DFT results

## Lu2RuCF2 (space group #71)
r2SCAN+rVV10 results
hyperbolic bandwidth: 1.26 eV
chroma in the L*a*b* color space: 2
CIELAB lightness: 67
color coordinate a*: 0.00
b*: 2
minimum principal-axis plasma energy ħω_p,min: 0.39 eV

## CsNa2HSe2 (space group I4mm)
PBE results
E_f: -0.87 eV atom⁻¹

## NbWO2F6 (space group Cm)
r2SCAN+rVV10 results
E_f: -2.90 eV atom⁻¹

## SrPd2Sb2 (space group #129)
r2SCAN results
net spin moment: 0.00 Bohr magnetons per atom